Calculated properties

- gas-phase dissociative ionization e⁻ + MnCp(CO)(NCMe) → MnCp(CO) + MeCN⁺ + 2 e⁻, NCMe: acetonitrile: ωB97M-V//ωB97X-D3(BJ) (remark: not checked against measurements; a ground state's spin is unsure) thermochemical threshold at 0 K 12.41 eV